Computed values

According to PBEsol, SrCaIrGaO6 in Cm (+1% [001] uniaxial strain) has a volume of 12 Å³ per atom.

At the r2SCAN level, InGa3AsSb3 in P3m1 shows a volume of 29 Å³ per atom.

At the HSE06 level, La2Zn3Si in Fmmm shows a volume of 23 Å³ per atom.

According to AM05, AuCd2InSe4 in I-42m has a volume of 28 Å³ per atom.

At the PET-OMat-S (machine-learned potential) level, MgHfPtZn in P42/mmc shows a volume of 17 Å³ per atom.

At the MACE-MPA-0 (machine-learned potential) level, Fe3InSn2 in P6/mmm (P = 4 GPa) shows a volume of 17 Å³ per atom.

According to r2SCAN, FeRuO4 in Imm2 (remark: doubtful: the cell isn't fully relaxed) has a volume of 10 Å³ per atom.

At the PBEsol level, Ti2SiGeO8 in I-4m2 shows a volume of 10 Å³ per atom.